Calculated properties

* 5-atom rhenium cluster adsorbed on θ-TaN(0001) whose next N sites are all filled by NH, lowest in energy among the heaped or upright isomers: DFT-PBEsol (remark: an idealized termination) smallest Re-Re separation within the cluster 2.26 Å, nearest-neighbour distance to surface N 2.04 Å, Q_Bader of the cluster 1.21 e, net Hirshfeld spin moment of the cluster 1.8 μB, cluster/support interaction energy with the isolated cluster kept at its adsorbed geometry (positive for attraction) 6.35 eV
* a 4-atom Re cluster on bare wurtzite ZnO(10-10), lowest heaped or upright form: r2SCAN+rVV10 smallest Re-Re separation within the cluster 2.15 Å, nearest-neighbour distance to surface O 2.01 Å, Q_Bader of the cluster 1.36 e, net Hirshfeld spin moment of the cluster 0.0 μB, cluster/support interaction energy with the isolated cluster kept at its adsorbed geometry (positive for attraction) 7.62 eV
* Rh(111)-supported Re4 cluster, lowest-energy structure lying parallel to the surface: DFT-PBEsol smallest Re-Re separation within the cluster 2.39 Å, nearest-neighbour distance to surface Rh 2.45 Å, Q_Bader of the cluster 0.95 e, net Hirshfeld spin moment of the cluster 0.0 μB, cluster/support interaction energy with the isolated cluster kept at its adsorbed geometry (positive for attraction) 14.87 eV
* 3-atom rhenium cluster on the bare (110) surface of rutile TiO2, lowest-energy structure lying parallel to the surface: r2SCAN+rVV10 (remark: depends on the slab's thickness; the flat form isn't level) smallest Re-Re separation within the cluster 2.25 Å, nearest-neighbour distance to surface O 1.97 Å, Q_Bader of the cluster 1.24 e, net Hirshfeld spin moment of the cluster 0.8 μB, cluster/support interaction energy with the isolated cluster kept at its adsorbed geometry (positive for attraction) 7.25 eV